DFT-LDA predicts that Si incorporated on the Ge sublattice (next to 5 Ge, 3 Nb and 2 Ta) in Ta2NbGe6 [C222] (16.7% Si-doped) has a N(E) within ~0.4 eV of EF of 0.333 states/eV per atom.
DFT (PBEsol) gives Al incorporated on the Cd sublattice (site 4 of 4) in ordered CdS0.75Se0.25 [P3m1] (on 1 of 16 sublattice sites) a calculated largest Eg near the Fermi energy of 0.548 eV and a calculated E_LUMO − E_HOMO of 0.000 eV.
DFT (PBE) predicts that O incorporated on the N sublattice (next to 3 Mg and 1 Sn) in MgSnN2 (magnesium tin nitride) [R3m] (on 1 of 14 sublattice sites) has a calculated E_LUMO − E_HOMO of 0.000 eV.
DFT (PBE) predicts that ordered Mg0.75Zn0.25O [P4/mmm] has an atomic volume of 10 Å3/atom.